DFT results

MoRh2Co intermetallic (space group No. 63)
functional: GGA-PBEsol
V/N: 13.0 Å³/atom

MgZr8 (space group P6/mmm)
functional: HSE
remark: doubtful: it includes the strain energy of another functional's geometry
formation energy: 0.04 eV per atom

YTi2Ge4 (space group Immm)
functional: HISS+SOC
calculated band-gap energy: 0.00 eV

RuNi4Al5 (space group P4/mmm)
functional: SevenNet-l3i5 (machine-learned potential)
remark: without LO-TO splitting
highest phonon wavenumber at q = 0 (without LO–TO splitting): 342 1/cm

Hf5Ru4Co (space group P4/mmm)
functional: HSE
V/N: 16.6 Å³/atom

C16H24I4CuN2 (space group No. 5)
functional: rVV10
remark: doubtful: the gap is so narrow that the bands may be inverted
hole effective mass (harmonic mean over directions): 3.871 m₀

Ba2MgAgAl4 (space group C2/m), +0.8% uniaxial strain along [010]
functional: r2SCAN+SOC
DOS within ~0.2 eV of E_F: 0.598 states/eV per atom

PdPtNi6 intermetallic (space group No. 187), opposite spins on successive (0001) layers
functional: PBEsol+SOC
net spin moment: 0.01 Bohr magnetons per atom

C3H3N7S3 (space group No. 2)
functional: HSE06+D3
calculated E_g (direct): 1.902 eV

Sr2BaNbO6 (strontium barium niobium oxide) (space group No. 12)
functional: vdW-DF3-opt1
DOS within ~0.2 eV of E_F: 1.008 states/eV per atom

MgPb3S2SeTe (space group I4mm)
functional: GGA-PBEsol
calculated E_g (direct): 0.409 eV

Ag4MoTe4 (silver molybdenum telluride) (space group No. 121)
functional: PET-OMat-S (machine-learned potential)
B_0: 33 GPa

Cd2Pb3Sn3S8 (cadmium lead tin sulfide) (space group No. 25), uniaxial strain ∥ [100]: +0.5%
functional: HSE
calculated band-gap energy: 0.19 eV

NiTlTe (nickel thallium telluride) (space group No. 12)
functional: GGA-PBEsol
calculated band-gap energy: 0.00 eV

Hf2Ge (space group I4/mcm), -1.5% uniaxial strain along [110]
functional: GGA-PBEsol
V/N: 18.6 Å³/atom

Ta2MoGe2Si4 (space group No. 21)
functional: r²SCAN
formation energy: -0.32 eV per atom